Calculated properties

r2SCAN gives a (1 1 1)-oriented surface of cesium hexabromouranate(IV) (Cs2UBr6) [Fm-3m] (6.4 Å film) (remark: doubtful) a work function of 4.44 eV.

r2SCAN+D3(BJ) predicts that a two-dimensional crystal of TaSe$_3$ [P2$_1$/m, monoclinic] (2 layers) has a work function of 5.17 eV.

PBEsol predicts that a (110) slab of TiAgCuAl [P4mm, tetragonal] (4.0 Å film) has a work function of 4.33 eV.

BLYP predicts that the (11-20) surface of Mg2Pd3Sn3 [P63/mcm] (7.9 Å film) has a work function of 4.09 eV.

PBEsol gives a (010) slab of La$_2$RuFeSi$_4$ [Amm2, orthorhombic] (4.2 Å film) a work function of 3.71 eV.

SOGGA predicts that a (010) slab of Ca$_2$Zn$_3$Al [Cm, monoclinic] (4.5 Å film) has a work function of 3.19 eV.

r2SCAN predicts that the (100) surface of Ta3Al2 [P4/mbm] (6.9 Å film) has a work function of 4.32 eV.

PBEsol predicts that a (010)-oriented slab of Co$_5$NiGa$_6$ (about 12 Å thick ({110} on the underlying cubic axes), with Ru for the outermost Co) has a work function of 4.87 eV.

PBEsol gives a (001)-oriented slab of ScTiIr (about 8 Å thick (on the ordered crystal's own axes)) a work function of 3.31 eV.

r2SCAN gives the (110) surface of RhPd5 [P4/mmm] (3.9 Å film) a work function of 5.05 eV.

HSE06 gives the (001) surface of Pd5AuIn6 [P2/m] (14.0 Å film) a work function of 4.51 eV.

PBEsol predicts that a (101) slab of Hf$_5$AlPb$_2$ [I4/mcm, tetragonal] (9.8 Å film) has a work function of 3.84 eV.

PBEsol gives a (001) slab of Ti$_5$VIr$_6$ [Immm, orthorhombic] (6.1 Å film) a work function of 4.47 eV.

rev-vdW-DF2 gives a (100) slab of WTiSi$_2$ [Pmn2$_1$, orthorhombic] (7.9 Å film) a work function of 4.57 eV.

HSE06 predicts that a (010)-oriented slab of Zr$_3$Pt$_3$ZnAl$_2$ (about 12 Å thick ({10-10} on the underlying hexagonal axes), with Cu for the outermost Pt) has a work function of 3.69 eV.

HSE06 predicts that the (010) surface of Au3Sb2 [Ibam] (5.7 Å film) has a work function of 4.65 eV.